Simulation summary

Task: estimate the rev-vdW-DF2 result for the reaction Ir(C2H4)2(Cp)* → Ir(C2H4)(Cp)* + C2H4* on Ir(111) precovered with 7.4 O per nm² (periodic surface cell of 1.61 square nanometres) (remark: this method missed its lab check on clean surfaces' barriers; the barrier may be far too high, as the path may not begin at the reactant's lowest pose; DFT didn't follow the whole path).
Answer: activation energy from the adsorbed reactant 1.28 eV

Task: estimate the RPBE//rev-vdW-DF2 result for the reaction Hf(CpH)(NH2)Cl2* → Hf(CpH)(NH2)Cl* + Cl* on Hf/N-terminated HfN(100).
Answer: activation energy from the adsorbed reactant 0.27 eV

Q: What does RPBE//rev-vdW-DF2 give for the conversion of adsorbed 1,3-cyclohexadiene into cyclo[CH2CHCHCHCHCH]* and H* on Mo(110) precovered with 2.9 (CH3)3CN/nm² (1.75 nm² cell, chd: 1,3-cyclohexadiene) (remark: the reactant is unbound in this method, so this means little)?
A: The activation energy from the adsorbed reactant is 0.37 eV.

Task: estimate the optB88-vdW//rev-vdW-DF2 result for the reaction CF2* → CF* + F* on Rh(100) (remark: the same calculation in rev-vdW-DF2 missed its lab check).
Answer: activation energy from the adsorbed reactant 0.30 eV

Task: estimate the optB88-vdW//rev-vdW-DF2 result for the dissociation of adsorbed CHNH2 into adsorbed NH2 and CH on the Al-terminated NiAl(100) surface (remark: the same calculation in rev-vdW-DF2 missed its lab check).
Answer: activation energy from the adsorbed reactant 0.83 eV

Task: estimate the optB88-vdW//rev-vdW-DF2 result for the dissociation of adsorbed HCOOH into adsorbed HCO and adsorbed OH on Ru(10-15) bearing 1.2 1,3-cyclohexadiene molecules per nm² (1.69 nm² cell, chd: 1,3-cyclohexadiene) (remark: the same calculation in rev-vdW-DF2 missed its lab check on clean surfaces' barriers).
Answer: activation energy from the adsorbed reactant 0.40 eV and activation energy of the reverse reaction from the separately adsorbed products 1.06 eV

Q: What does optB88-vdW//rev-vdW-DF2 give for the reaction AlClI2* → AlI2* + Cl* on Al-terminated D023-ZrAl3(110) (remark: the same calculation in rev-vdW-DF2 missed its lab check)?
A: The activation energy from the adsorbed reactant is 0.09 eV and the transition-state energy relative to the gas-phase reactant is -2.38 eV.

Task: estimate the optB88-vdW//rev-vdW-DF2 result for the reaction CH2NH* → CH2N* + H* on Co/Si-terminated CoSi2(110) (remark: the same calculation in rev-vdW-DF2 missed its lab check).
Answer: activation energy from the adsorbed reactant 1.43 eV and transition-state energy relative to the gas-phase reactant -0.57 eV

Q: What does RPBE//rev-vdW-DF2 give for adsorbed CH3CCHCCH2 splitting into adsorbed CH2CCH and CH3C on θ-CuAl2(101) (Al/Cu-terminated) (remark: the surface itself rearranges; a much lower path may exist)?
A: The activation energy from the adsorbed reactant is 1.98 eV.

Q: What does rev-vdW-DF2 give for the reaction SiFN(CH3)2* → SiN(CH3)2* + F* on Si/Ti-terminated C54-TiSi2(131) (axes a < b < c) (remark: this method missed its lab check)?
A: The activation energy from the adsorbed reactant is 0.11 eV.